Calculated properties

oxygen vacancy (V_O) close to the interface of ZnO(11-20) with amorphous Al2O3, 3.8 Å into the ZnO from interface 1, total charge +1, reaction: H in the O vacancy → the vacancy + H on a nearby anion
functional: HSE
remark: one path at one site in one model; the products have a lower arrangement; not checked against measurements
barrier height for the reverse reaction: 1.25 eV
reaction energy: 0.78 eV